SrPd2AsSb in I4mm; LAK; electronic density of states near the Fermi level (within about 0.2 eV) 0.373 states/eV per atom
Ag2F6KV in Fm-3m; DFT-PBEsol; electronic density of states near the Fermi level (within about 0.2 eV) 0.789 states/eV per atom; spin polarization around the Fermi energy 90.39 %; highest spin magnetic moment among all atomic sites 1.367 μ_B
ScTe in Fm-3m; DFT (LDA); electronic density of states near the Fermi level (within about 0.2 eV) 0.692 states/eV per atom; mean Fermi velocity ⟨vF⟩ 5.946 10⁵ m/s; G_VRH 35.77 GPa; Hill Young's modulus EH 92.80 GPa; C11 192.9 GPa; C12 18.02 GPa
BaCl2O2Sn in P4mm; DFT-PBEsol (remark: doubtful); electronic density of states near the Fermi level (within about 0.2 eV) 0.092 states/eV per atom
F3MgN3Pt3 in Pm, under biaxial strain of -2% in the (001) plane; DFT-PBE; electronic density of states near the Fermi level (within about 0.2 eV) 0.325 states/eV per atom; strain energy 12.94 meV atom⁻¹; average in-plane stress (tensile positive) -7.154 GPa
AgCoZn2 in P4/mmm; DFT-PBE (remark: doubtful); electronic density of states near the Fermi level (within about 0.2 eV) 0.522 states/eV per atom
CuFGeP in P4/mmm, constrained to the SnCuPF lattice; LDA (VWN); electronic density of states near the Fermi level (within about 0.2 eV) 0.243 states/eV per atom; mean Fermi velocity ⟨vF⟩ 9.177 10⁵ m/s
As2CoMn in Pmn2_1, pressurized to 4 GPa; DFT-PBE; electronic density of states near the Fermi level (within about 0.2 eV) 0.792 states/eV per atom; spin polarization around the Fermi energy -66.03 %; highest spin magnetic moment among all atomic sites 1.304 μ_B
CuTe in F-43m; SCAN; electronic density of states near the Fermi level (within about 0.2 eV) 0.719 states/eV per atom; mean Fermi velocity ⟨vF⟩ 6.455 10⁵ m/s
CrFeGeSi in P2_1, +1% (100) biaxial strain, out-of-plane dimension fixed; DFT (LDA); electronic density of states near the Fermi level (within about 0.2 eV) 0.826 states/eV per atom; spin polarization around the Fermi energy -28.06 %; highest spin magnetic moment among all atomic sites 0.932 μ_B
Fe3Mn in C2/m, pressurized to 2 GPa; DFT (r2SCAN); electronic density of states near the Fermi level (within about 0.2 eV) 0.793 states/eV per atom; mean Fermi velocity ⟨vF⟩ 3.516 10⁵ m/s; spin polarization around the Fermi energy -52.92 %; highest spin magnetic moment among all atomic sites 3.147 μ_B
Ag2AlCo in P3m1, pressurized to 5 GPa; DFT-PBE; electronic density of states near the Fermi level (within about 0.2 eV) 0.614 states/eV per atom; mean Fermi velocity ⟨vF⟩ 4.072 10⁵ m/s
AlMg in R-3m; DFT (LDA); electronic density of states near the Fermi level (within about 0.2 eV) 0.415 states/eV per atom; mean Fermi velocity ⟨vF⟩ 11.84 10⁵ m/s
MnFePtCo in P4mm, -4.5% uniaxial strain along [001], other dimensions held; DFT-PBEsol; electronic density of states near the Fermi level (within about 0.2 eV) 0.820 states/eV per atom; highest spin magnetic moment among all atomic sites 3.317 μ_B
CrNbSi in P-62m; DFT-PBE; electronic density of states near the Fermi level (within about 0.2 eV) 0.532 states/eV per atom
BiHf3 in P6_3/mmc; DFT (r2SCAN); electronic density of states near the Fermi level (within about 0.2 eV) 1.168 states/eV per atom